First-principles data

Ag$_2$GeO$_4$Pb (No. 187) by HSE06@PBE => calculated smallest direct gap 2.359 eV
Ag$_2$CdSe$_3$SnTe (No. 8) by r²SCAN (remark: without LO-TO splitting) => highest zone-center phonon 222 cm-1
MgRh$_2$V (No. 225) by BLYP => magnetic moment 0.22 μB/atom
BrF$_2$Rb (No. 166) by SOGGA => calculated smallest direct gap 2.973 eV
AsFBr₂ (Cm), constrained to the AsFCl₂ lattice by rev-vdW-DF2 => bulk modulus 17 GPa
TiGe2O6 (P-31m), on the lattice of ZrGe2O6 by r²SCAN (remark: doubtful) => hole mass (harmonic mean over directions) 1.531 m_e
Au2HfSe3 (C2/m) by PET-OMat-S (machine-learned potential) (remark: without LO-TO splitting) => highest zone-center phonon 214 cm-1
FInN (No. 12) by HSE06 (remark: doubtful) => hole mass (harmonic mean over directions) 1.595 m_e
Si$_4$Zr$_5$ (No. 166) by PBEsol => volume 19.6 Å³/atom
Zr3Cu4SiGe (P-6) by r2SCAN-L => density of states within about 0.2 eV of the Fermi level 0.367 states/eV per atom
Cl$_6$W (No. 148), shear strain of +4.5% between the [1$\bar{1}$00] and [11$\bar{2}$0] directions by rev-vdW-DF2 (remark: doubtful) => hole mass (harmonic mean over directions) 3.019 m_e
Ag$_2$Ba$_2$Pd$_2$Sb$_3$ (No. 119) by vdW-DF2 => volume 31.4 Å³/atom
Ga$_3$In$_4$N$_6$Sb (No. 160) by SevenNet-l3i5 (machine-learned potential) => formation energy 0.02 eV/atom
BePb$_2$SnTe$_4$ (No. 10) by PBEsol => volume 29.0 Å³/atom
AuZn2Ga (P4/mmm) by r²SCAN (remark: doubtful: two programs disagree under PBEsol) => refractive index at 193 nm 0.704
Co$_5$Pt$_6$ (No. 71) by PET-OMat-S (machine-learned potential) => lowest optical phonon at the zone centre (negative if imaginary) 52.22 cm⁻¹